At the r2SCAN-L level, orthorhombic Pb3S2Te [Immm] shows an E_f of -0.6 eV/atom.

At the r2SCAN meta-GGA level, tetragonal CrAu5As [P4/mmm] (remark: not the ground state; doubtful: it includes the strain energy of another functional's geometry) shows an E_f of 0.1 eV/atom.

At the PET-OMat-S (machine-learned potential) level, orthorhombic CoPd5 [Cmmm] shows an E_f of 0.0 eV/atom.

According to DFT (PBEsol), Ba4BiI5 [Immm] has an E_f of -1.8 eV/atom.

At the PET-OMat-S (machine-learned potential) level, Ru5CuGa4 [P4/mmm] shows an E_f of -0.1 eV/atom.

According to LAK, cubic Nb6PdGa [Pm-3] (remark: doubtful: it includes the strain energy of another functional's geometry) has an E_f of -0.1 eV/atom.

At the r2SCAN meta-GGA level, rhombohedral Mo3AsP2 [R32] (R32 order with 58% unlike pairs) shows an E_f of -0.6 eV/atom.

According to SevenNet-0 (machine-learned potential), Fe2PdMn6 [C2/m] (remark: not the ground state) has an E_f of 0.1 eV/atom.

At the MACE-MPA-0 (machine-learned potential) level, hexagonal Pt7Ge3Si [P-6m2] shows an E_f of -0.3 eV/atom.

According to HSE06 hybrid DFT, tetragonal CoAl2 [I4/mmm] (remark: doubtful: it includes the strain energy of another functional's geometry) has an E_f of -0.3 eV/atom.

According to optB88-vdW, cubic MoCu3 [Pm-3n] (remark: doubtful: it includes the strain energy of another functional's geometry) has an E_f of 0.5 eV/atom.

At the r2SCAN meta-GGA level, tetragonal ScPt2Ga7 [I4/mmm] shows an E_f of -0.6 eV/atom.

At the HSE06 hybrid DFT level, trigonal Sn3SSe2Te3 [P3m1] (remark: doubtful: it includes the strain energy of another functional's geometry) shows an E_f of -0.2 eV/atom.

According to r2SCAN meta-GGA, orthorhombic CsCN (cesium cyanide) [Pmmn] has an E_f of -0.4 eV/atom. In the lab, CsCN (Pm-3m) shows a formation enthalpy of -27 kcal/mol (298 K).

According to HSE06 hybrid DFT, monoclinic InB3NP3 [Pm] (remark: doubtful: it includes the strain energy of another functional's geometry) has an E_f of 0.0 eV/atom.

At the r2SCAN meta-GGA level, cubic Fr2PdF6 [Fm-3m] shows an E_f of -2.3 eV/atom.

At the DFT (PBEsol) level, tetragonal Ca2MgAg4Al3 [P-4m2] shows an E_f of -0.3 eV/atom.

According to MS-B86bl, hexagonal ZnNi5 [P-62m] (remark: doubtful: it includes the strain energy of another functional's geometry) has an E_f of 0.0 eV/atom.

At the DFT (PBEsol) level, Ag2SbAlSe4 [Ama2] shows an E_f of -0.3 eV/atom.

At the DFT (PBEsol) level, tetragonal Co5NiCu [I4mm] shows an E_f of 0.1 eV/atom.

According to rev-vdW-DF2, rhombohedral Bi2Ga2Se3Te3 [R3m] has an E_f of -0.3 eV/atom.

At the DFT (PBEsol) level, tetragonal MgY2Cu2 [P4/mbm] shows an E_f of -0.2 eV/atom.

According to MS-PBEl, LaY4 [R-3m] has an E_f of 0.0 eV/atom.

At the MACE-MPA-0 (machine-learned potential) level, tetragonal Hf4Pd [I4/mmm] shows an E_f of -0.3 eV/atom.

According to MS1, rhombohedral Cr3W3Ge2 [R32] (remark: doubtful: it includes the strain energy of another functional's geometry) has an E_f of 0.1 eV/atom.

At the rev-vdW-DF2 level, trigonal GePtS2Te2 [P-3m1] shows an E_f of -0.3 eV/atom.

At the SevenNet-0 (machine-learned potential) level, rhombohedral Ta3Mo4 [R3m] shows an E_f of -0.2 eV/atom.

At the r2SCAN meta-GGA level, rhombohedral In4GaP4Bi [R3m] shows an E_f of -0.2 eV/atom.

According to rVV10, trigonal Pd2AsTe3 [P-3m1] (remark: doubtful: it includes the strain energy of another functional's geometry) has an E_f of -0.2 eV/atom.

According to MACE-MPA-0 (machine-learned potential), Ti3Te4 [R-3m] (remark: doubtful: it includes the strain energy of another functional's geometry) has an E_f of -0.5 eV/atom.

At the HSE06 hybrid DFT level, tetragonal W3Ag2Ni [P4/mmm] shows an E_f of 0.6 eV/atom.

According to r2SCAN+rVV10, monoclinic Mo2VSe6 [C2/m] has an E_f of -0.7 eV/atom.